DFT results

| Crystal | Symmetry | Functional | ΘD (elastic) [K] |
|---|---|---|---|
| ordered Rb0.8K0.2I | Immm | r²SCAN | 116.9 |